First-principles data

Within DD-RSH-CAM with spin-orbit coupling, PoO4Te (Pca2_1, #29) is found to have a computed excess of the least direct gap over the band gap by DD-RSH-CAM of 0.04 eV. Within DD-RSH-CAM with spin-orbit coupling, Au3ZnO4 (R-3m, #166) is found to have a computed excess of the least direct gap over the band gap by DD-RSH-CAM of 0.73 eV.